{"formula": "AgCu3Zn4", "sg": "P4/mmm", "case": "+0.75% uniaxial strain along [001]", "xc": "r²SCAN+D3(BJ)", "D(E) averaged from about 0.2 eV below to about 0.2 eV above EF [states/eV per atom]": 0.233}
{"formula": "MnPdSeS3", "sg": "Cm", "case": "+1.6% uniaxial strain along [010]", "xc": "rSCAN", "net spin moment [μB per atom]": 0.49}
{"formula": "LiBaAgHfS₄", "sg": "#112", "xc": "hybrid DFT (HSE06)", "calculated smallest direct gap [eV]": 2.807, "median optical transition energy E_med [eV]": 6.915}
{"formula": "Pt₁₂Ag₃Sn", "sg": "#123", "xc": "MACE-MPA-0 (machine-learned potential)", "atomic volume [Å³/atom]": 16.1}
{"formula": "Zr₂BP", "sg": "#63", "xc": "PET-OMat-S (machine-learned potential)", "remark": "without LO-TO splitting", "highest-frequency Γ mode without LO–TO splitting [cm⁻¹]": 432}
{"formula": "BaSnZrTiO6", "sg": "P4mm", "xc": "DFT (r2SCAN)", "remark": "doubtful", "conduction-band effective mass [m₀]": 0.88}
{"formula": "In₂Al₄As₅Bi", "sg": "#156", "xc": "MACE-MPA-0 (machine-learned potential)", "atomic volume [Å³/atom]": 26.9}
{"formula": "Pb6SSeTe4", "sg": "Cm", "xc": "DFT (r2SCAN)", "calculated band gap Eg [eV]": 0.92}
{"formula": "CeP₅", "sg": "#11", "xc": "BEEF-vdW", "net spin moment [μB per atom]": 0.17}
{"formula": "In3GaP3As", "sg": "Amm2", "xc": "DFT (PBEsol)", "formation energy per atom [eV per atom]": -0.21}
{"formula": "HfTiVTe₆", "sg": "#156", "xc": "r²SCAN+D3(BJ)", "density [g cm⁻³]": 6.960, "mean nearest-neighbor separation [Å]": 2.785, "unit-cell edge length a [Å]": 3.828, "lattice parameter c [Å]": 19.61, "average nearest-neighbor distance at the 3-coordinate Te site [Å]": 2.786}
{"formula": "Cd₃Zn₃S₂Se₄", "sg": "#8", "xc": "Stillinger-Weber (force field)", "incompressibility [GPa]": 65}
{"formula": "TaNbSe", "sg": "#99", "xc": "HSE06+D3(BJ)", "D(E) averaged from about 0.2 eV below to about 0.2 eV above EF [states/eV per atom]": 0.414}
{"formula": "Mn₃Ge", "sg": "#221", "case": "120° spin structure", "xc": "DFT (LDA)", "D(E) averaged from about 0.2 eV below to about 0.2 eV above EF [states/eV per atom]": 0.945, "mean Fermi velocity ⟨vF⟩ [10⁵ m/s]": 1.931, "highest spin moment of any atom [μB]": 2.192, "experiment": "Mn3Ge (hexagonal, P63/mmc): ordered moment = 2 μB (for Mn, neutron diffraction)"}
{"formula": "AuRhGeS₄", "sg": "#74", "xc": "hybrid DFT (HSE06)", "remark": "doubtful: it includes the strain energy of another functional's geometry", "formation energy per atom [eV per atom]": -0.42}
{"formula": "HfTi₂Zn₂Al₂", "sg": "#10", "xc": "DFT (PBEsol)", "atomic volume [Å³/atom]": 16.0}
{"formula": "LiMnO4", "sg": "Cmcm", "xc": "r²SCANh", "threshold energy for strong absorption (10 per micrometer) [eV]": 2.806, "reflectance at 589 nm [%]": 20.23, "RI at 589 nm": 2.635, "imaginary refractive index (589 nm)": 0.000, "RI at 193 nm": 1.913, "imaginary refractive index (193 nm)": 1.185}
{"formula": "Sr₃MnO", "sg": "#221", "xc": "DFT (r2SCAN)", "formation energy per atom [eV per atom]": -1.02}
{"formula": "CuN₂", "sg": "#166", "xc": "r²SCAN+D3(BJ)", "remark": "without LO-TO splitting", "highest-frequency Γ mode without LO–TO splitting [cm⁻¹]": 349}
{"formula": "CuIn₄GaO₈", "sg": "#216", "xc": "DFT (PBEsol)", "net spin moment [μB per atom]": 0.02}
{"formula": "BaCdCu₂P₂", "sg": "#164", "xc": "SevenNet-0 (machine-learned potential)", "remark": "without LO-TO splitting", "highest-frequency Γ mode without LO–TO splitting [cm⁻¹]": 233}
{"formula": "Sc2Al2B3N7", "sg": "Imm2", "xc": "SevenNet-0 (machine-learned potential)", "lowest optical-branch frequency at the BZ center (negative for an imaginary mode) [cm⁻¹]": -80.50}
{"formula": "Cs₂LiRhF₆", "sg": "#164", "xc": "hybrid DFT (HSE06)", "calculated band gap Eg [eV]": 4.56}
{"formula": "Ca₂Ti₂S₃O₃", "sg": "#42", "xc": "hybrid DFT (HSE06)", "calculated smallest direct gap [eV]": 1.341}